Simulation summary

[r²SCAN] bixbyite In2O3, Ga-H pair (Ga_{In}–H_{i}), charge +1, C1 symmetry, local vibrational mode: the highest of 4, mainly a stretch of O-H (remark: rough, as the stretch pulls hard on its neighbours): change in harmonic wavenumber upon deuteration at the defect's H site = -919.2 cm^-1, harmonic isotopic frequency ratio ω_H/ω_D (D substituted for the H atom of the defect) = 1.374, harmonic isotopic shift on replacing ¹⁶O with ¹⁸O at a site 0.98 Å from the defect's H = -10.8 cm^-1
[HISS] O₂Si-back-bonded Si dangling bond near the SiO2/Si(001) interface of model 2, 0.9 Å into the amorphous SiO2 from interface 1, total charge +1, reaction: Si-H → bare Si + H in a nearby bond (remark: one path at one site in one model; the same calculation in HSE06 missed its lab check): energy of the transition state relative to the neutral passivated site alone and a hole at the valence edge of Si = 2.78 eV, energy of the final state relative to the neutral passivated site alone and a hole at the valence edge of Si = 2.08 eV
[optB88-vdW//r²SCAN+rVV10] clean (110) surface of molybdenum, reaction Hf(NMe2)4 → Hf(NMe2)3* + NMe2* (Hf(NMe2)4 = tetrakis(dimethylamido)hafnium) at a full inhibitor layer of butanal (bound by butanal → C4H7O* + ½ H2; 5.9 per nm²), less one molecule per cell,, 1.54 nm² cell (remark: not checked against measurements; from a constrained structure, not a true saddle): E_TS relative to the separated reactants = 4.22 eV, surface reaction barrier starting from the adsorbed state = 5.16 eV, shift of the transition-state energy by the inhibitor, inhibited less uninhibited surface, each at its best site = 6.98 eV
[PBE0-D3(BJ)] gas-phase reaction GaH2I → GaH + HI (remark: not checked against measurements; the saddle lies below the separated products): one-step enthalpic barrier at 298 K = 182.1 kJ/mol, entropy of activation at 298 K and 1 bar (one step) = 10 J/(mol K)
[HISS] amorphous indium gallium oxide (1:1 In:Ga) with one O replaced by F, at an O site originally bonded to Ga at 2.02 Å, In at 2.09 Å, In at 2.17 Å, In at 2.33 Å (remark: a learned potential made the glass; not checked against measurements; one site in one model; the ion has left its site, so it's more like an interstitial near a neutral vacancy): transition level ε(+/-) measured down from the CBM = 0.13 eV
[r²SCAN] B2 RuAl [Pm-3m, No. 221], substitutional Cr impurity at the Ru site (remark: not checked against measurements): Ω_rel = 1.9 Å^3, on-site magnetic moment of the solute = 3.0 μ_B, defect-induced magnetic moment change ΔM = 1.2 μ_B, strain derivative of the formation energy under tensile biaxial strain in the (001) plane = -28 meV/%, slope of defect formation energy vs. axial tensile strain, uniaxial stress in the [100] direction = -10 meV/%
[RPBE on rescaled r²SCAN geometries] added nitrogen atom in amorphous WSi2, in one cell, at the most stable site, with nearby atoms Si 1.87, Si 1.87, Si 1.92, W 2.16, W 2.17 Å away, without zero-point energy (remark: not checked against measurements; a learned potential made the glass): solution energy E_s per dissolved atom at the energetically preferred site, from N2 gas = -0.36 eV
[rev-vdW-DF2] an adlayer of atomic Br on Si-terminated Mo5Si3(110), 1.01 nm² cell (remark: not checked against measurements): E_f per adsorbate at 1.0 nm⁻² (average, referenced to Br2(g)) = -2.23 eV, E_f per adsorbate at 2.0 nm⁻² (average, referenced to Br2(g)) = -2.21 eV, E_f per adsorbate at 3.0 nm⁻² (average, referenced to Br2(g)) = -2.18 eV, E_f per adsorbate at 5.0 nm⁻² (average, referenced to Br2(g)) = -1.96 eV, E_f per adsorbate at 6.0 nm⁻² (average, referenced to Br2(g)) = -1.89 eV, E_f per adsorbate at 7.0 nm⁻² (average, referenced to Br2(g)) = -1.80 eV
[r²SCAN with HSE06 band edges] zinc-blende GeSi [F-43m], Er on Ge's site, with the pure elements as reservoirs (remark: the guest's 4f shell is frozen; not checked against measurements): formation energy with the Fermi level at midgap = 2.20 eV, equilibrium charge state for a mid-gap Fermi level = -1 e
[transition-state theory on rev-vdW-DF2//r²SCAN+rVV10] bare TiN(100), reaction [C2H6N]* + Ru(chd)(CO)3 → [C2H6N]Ru(chd)(CO)2* + CO (Ru(chd)(CO)3 = tricarbonyl(1,3-cyclohexadiene)ruthenium) at a full inhibitor layer of bis(dimethylamino)dimethylsilane (bound by SiMe2(NMe2)2 → SiC4H12N* + C2H6N*; 1.1 per nm²), less one molecule per cell,, 1.78 nm² cell, gas at 10 Pa (remark: not checked against measurements; from a constrained structure, not a true saddle; with estimated vibrations): log10 of the first-order rate constant for reaction of the adsorbed species, in s⁻¹, at 250 °C = -8.0
[PBE0-D3(BJ)//ωB97X-D3(BJ)] gas-phase dissociative ionization e⁻ + SiEt(NMe2)2 → SiEt(NMe2)⁺ + NMe2 + 2 e⁻ (remark: not checked against measurements): 0 K thermochemical threshold energy = 9.58 eV
[binary-encounter-Bethe (BEB) theory on Hartree-Fock orbitals with an ωB97M-V threshold] gaseous SiMe2(OSiMe3)2, name: octamethyltrisiloxane (remark: not checked against measurements): peak position of the electron-impact ionization cross section = 76 eV
[r²SCAN+rVV10] acetylacetone (enol) adsorbed on Si(111), with one Cl on each top Si atom, coverage 0.87 per nm², intact: E_def,surf = 0.00 eV, adsorbate deformation energy = 0.00 eV, interaction energy of adsorbate and substrate frozen in their adsorbed geometries = -0.40 eV, nonlocal correlation contribution to the adsorption energy (dispersion) = -0.27 eV
[LAK on r²SCAN geometries] a-InGaZnO (In:Ga:Zn = 2:2:1), O atom (bonded to 1 In and 2 Ga at 1.86 to 2.14 Å), defect-free, quenched sample 6 (remark: such values missed their lab check; a learned potential made the glass): nuclear quadrupole coupling constant C_Q of ¹⁷O = 3.10 MHz
[PBEsol ΔSCF on r²SCAN+rVV10 geometries] O-precovered Ru(0001) (0.25 ML, hcp sites, 2×2), C atom (in C6H5S; bonded to 2 C and S, and to Ru of the surface) of reacted PhSH (split into C6H5S (on O and Ru) and H (on Ru)), coverage 0.99 per nm² (remark: not checked against measurements; other products may be lower): core-level C 1s binding-energy shift (relative to C bonded to 2 C and S in gaseous PhSH, after adding the adsorbate-free surface's work function) = -1.55 eV
[rev-vdW-DF2] reaction Ir(EtCp)(CO)* → Ir(CO)* + (EtCp)* on Ir(111) (remark: this method puts whole depositions too far uphill): reaction energy at infinite separation of the adsorbed species = 0.31 eV
[r²SCAN+rVV10] amorphous InGaZnO4 surface at a coverage of 6.9 OH per nm², surface Zn atom (bonded to 4 O; 2.5 Å below the adsorbate-free surface's top heavy atom) beside reacted ClF3 (split into ClF2O (with O from the slab, on In) and F (on In)), coverage 0.86 per nm² (remark: one small patch, and a learned potential made the glass; the surface is metastable, as it has a lower form; other products may be lower): smallest bond length d(Zn–O) = 1.86 Å, maximum Zn–O bond length = 2.07 Å
[PBE0-D3(BJ)//ωB97X-D3(BJ)] gas-phase dissociative electron attachment e⁻ + VO(OiPr)2 → VO(OiPr)⁻ + OiPr (remark: not checked against measurements): 0 K thermochemical threshold energy = 2.86 eV
[r²SCAN-D4//ωB97X-D3(BJ)] gas-phase electron-impact dissociative ionization AlH(NH2) + e⁻ → NH2⁺ + AlH + 2e⁻ (remark: not checked against measurements): 0 K thermochemical threshold energy = 14.34 eV
[PBEsol + transition-state theory with r²SCAN vibrations] trigonal Ni2Al3 [P-3m1, No. 164], Al–vacancy pair on the Ni sublattice (remark: the same calculation in r2SCAN missed its lab check on diffusion in compounds; a lower path may exist): log10 of the basal-plane defect diffusion coefficient in cm²/s at 300 °C = -21.2
[DD-PBE0] STHs (O-O peroxide defect, q = +2) in a-In-Zn-O (In/Zn = 1/1), on atoms within a few Å of an O site at the top of the valence band, originally bonded to Zn at 1.91 Å, Zn at 1.95 Å, In at 2.09 Å (remark: a learned potential made the glass; not checked against measurements, and a related check on crystals missed; one site in one model): transition level ε(2+/0) measured down from the CBM = 1.77 eV, transition level ε(2+/0) measured from the VBM = 0.90 eV
[ωB97M-V//ωB97X-D3(BJ)] gas-phase dissociative electron attachment e⁻ + Ru(allyl)I → RuI⁻ + allyl (remark: not checked against measurements): 0 K thermochemical threshold energy = 1.48 eV
[ωB97X-D3(BJ)] gaseous Sb(vinyl)Cl2, name: dichloro(vinyl)antimony: center-to-ligand Sb-C separation = 2.104 Å, center-to-ligand Sb-Cl separation = 2.335 Å, C-Sb-Cl bond angle = 95 deg, θ(Cl–Sb–Cl) = 96 deg
[B2GP-PLYP-D3(BJ)//ωB97X-D3(BJ)] gas-phase dissociative electron attachment e⁻ + InMeCl → InCl + CH3⁻ (remark: not checked against measurements): 0 K thermochemical threshold energy = 0.53 eV
[r²SCAN + Boltzmann transport with a constant mean free path] tetragonal BaAg2Sn2 [I4/mmm, No. 139], r2SCAN structure (remark: not checked against measurements): orbital contribution to the transverse MR ratio (3-axis avg., B·λ = 100 T·nm) = 0.85 %, orbital contribution to the transverse MR ratio (3-axis avg., B·λ = 1000 T·nm) = 27 %, orbital contribution to the longitudinal magnetoresistance at Bλ = 100 T nm, averaged over x, y and z = 0.27 %, orbital contribution to the longitudinal magnetoresistance at Bλ = 1000 T nm, averaged over x, y and z = 9.1 %
[PBE0-D3(BJ)//ωB97X-D3(BJ)] gaseous Ru(EtCp), name: (ethylcyclopentadienyl)ruthenium (remark: not checked against measurements): adiabatic ionization energy = 5.50 eV, vertical electron affinity = 0.47 eV
[HISS] interstitial O in amorphous In-Ga oxide (In:Ga = 1:5), at a site where it rests at charge 0 as a peroxide ion, with O bonded to Ga at 1.99 Å, Ga at 2.07 Å, and O bonded to Ga at 1.88 Å, Ga at 2.34 Å, Fermi level at the conduction band minimum, against ½O2 (remark: a learned potential made the glass; not checked against measurements, and a related check on crystals missed; one site in one model): energy required to form the defect in charge state 0 = 0.91 eV, energy required to form the defect in charge state -2 = -3.80 eV
[PBEsol on r²SCAN geometries] HfB2 [P6/mmm], Ru migration by the vacancy mechanism, on Hf's site, paired with a vacancy of Hf, rich limits set by the pure elements or spontaneous vacancies, ignoring other compounds (remark: the same calculation in r2SCAN missed its lab check; may not be converged with the cell's size; a lower path may be missing; diffusion in real samples may be far faster): Q with thermal equilibrium vacancies (Hf-rich limit) = 10.13 eV, Q with thermal equilibrium vacancies (B-rich limit) = 6.90 eV
[r²SCAN] amorphous In-Ga-Zn oxide (In:Ga:Zn = 1:2:1), O atom (of a hydroxyl; neighbours Zn at 1.92 Å (which has 4 O), Zn at 1.99 Å (5 O); H at 0.964 Å; 0.96 Å from the defect) at interstitial H (charge +1; as a hydroxyl; nearest metals Zn at 2.4 Å, Zn at 2.5 Å, Zn at 2.7 Å, Ga at 3.1 Å and Ga at 3.1 Å) (remark: not checked against measurements; a learned potential made the glass; without the cell's charged background, about 0.2 eV higher per unit of positive charge; with the core hole its sign may differ): initial-state contribution to the O 1s binding energy shift from the average over O atoms in the defect-free film = 0.48 eV, defect-induced initial-state shift in the O 1s binding energy of the same atom = 0.73 eV
[transition-state theory on r²SCAN+rVV10] amorphous Si3N4 with 4.3 NH2 and 4.3 NH per nm², reaction N-H* + HfCl4 → N-HfCl3* + HCl at a full inhibitor layer of 1,2-ethanedithiol (bound by ethanedithiol + NH2* → C2H5S2* + NH3; 3.4 per nm²), less one molecule per cell,, 1.16 nm² cell, gas at 10 Pa (remark: not checked against measurements; a lower path may exist; an unconfirmed saddle; its edge-sharing tetrahedra may be unusually reactive; one patch of a glass that a learned potential made; other bonds change too; the reference layer relaxed to a lower form; the slab has a lower form; with estimated vibrations): common logarithm of the net per-site reaction rate in s⁻¹ at 150 °C, competition from other reactions ignored = -6.8, common logarithm of the net per-site reaction rate in s⁻¹ at 250 °C, competition from other reactions ignored = -5.3, common logarithm of the net per-site reaction rate in s⁻¹ at 350 °C, competition from other reactions ignored = -4.7
[PBE0-D3(BJ)//ωB97X-D3(BJ)] dissociative (e,2e) reaction of gas-phase HCOF leading to neutral CHF and the O⁺ ion (remark: not checked against measurements): 0 K thermochemical threshold energy = 21.94 eV
[r²SCAN+rVV10] adsorption structure of SiCl4 on bare, non-hydroxylated m-ZrO2(001), coverage 0.93 per nm², intact (remark: the surface is metastable, as it has a lower form; at best metastable, as a reacted form is lower in r2SCAN+rVV10): E_def,surf = 1.28 eV, adsorbate deformation energy = 2.69 eV, interaction energy of adsorbate and substrate frozen in their adsorbed geometries = -5.74 eV, nonlocal correlation contribution to the adsorption energy (dispersion) = -0.51 eV, zero-point vibrational energy difference upon adsorption = 0.03 eV, highest harmonic ν̃ of the adsorbate = 805 cm^-1